First-principles data

Within r²SCAN, ScZr₂Te₄ (C2/m, monoclinic) is found to have a shear modulus of 34 GPa and a Young's modulus of 84 GPa.
Within GGA-PBEsol, La₃Sb₂Te (Immm, orthorhombic) is found to have a formation energy of -1.4 eV per atom.
Sb4S3 (R-3m) was studied in r2SCAN+D4, where its formation energy equals -0.1 eV per atom.
OsIr₇Be₄Ga₄ (I4mm, tetragonal) (spin-unpolarized) was studied in r²SCAN, where its density equals 15.44 g/cm³, its cohesive energy equals 5.73 eV/atom and its states at Fermi level equals 0.309 per eV per atom.